First-principles data

[DFT (PBEsol)] Sc2GaAlO6 (R3, #146): calculated widest band gap in the vicinity of the Fermi level = 4.418 eV, calculated ε(lowest unoccupied) − ε(highest occupied) = 4.418 eV
[DFT (LDA)] ScAlO3 (R-3, #148): effective mass of electrons = 2.49 mₑ
[DFT (PBEsol)] LiNiAl2 (Fm-3m, #225), (110) slab, 6.2 Å film: electron work function = 3.94 eV
[HSE06@PBE] wurtzite AlN (P63mc, #186), (11-20) slab, 6.2 Å film: ionization potential = 6.77 eV [experiment: AlN (P63mc): ionisation energy = 9.5 eV (air-exposed epitaxial film, unchanged after sputter and anneal, synchrotron ARUPS)]
[DFT (PBE)] KHS (P21/m), (010) surface, 7.3 Å film: EA = 1.73 eV
[PBE+D3(BJ)] InGa3Te2Se2 (P3m1), As substituting for Se (site 1 of 2), 25% As (remark: doubtful): total spin moment ms of the cell = 0.101 Bohr magnetons, maximum site-projected spin moment = 0.025 Bohr magnetons
[DFT (PBEsol)] SrCaH4 (Pmc21, #26), (010) slab, 20.8 Å film: E_surf = 0.70 J m⁻²
[DFT (PBE)] HgTe, (110) surface slab, about 14 Å thick, with Se for the outermost Te: EA = 5.00 eV
[HSE06@PBE] GeO2 (P63/mmc, #194): calculated electronic band gap = 4.11 eV [experiment: GeO2 (amorphous): optical gap = 5.6 eV (absorption edge, fused glass)]
[DFT (r2SCAN)] ScInN2 (C2/m, #12) (remark: doubtful): directionally averaged hole effective mass (harmonic mean) = 0.608 mₑ
[HSE06@PBE] TeO2 (P43212), neutral Te vacancy, 24-atom cell: calculated widest band gap in the vicinity of the Fermi level = 2.000 eV, calculated ε(lowest unoccupied) − ε(highest occupied) = 2.000 eV [experiment: undoped TeO2 (P41212): optical gap = 3.5 eV]
[DFT (PBEsol)] Hf2TiN3 (I4/mmm, #139), (001) slab, 6.7 Å film: density of electronic states g(E) within roughly 0.2 eV on either side of the Fermi level = 0.382 states/eV per atom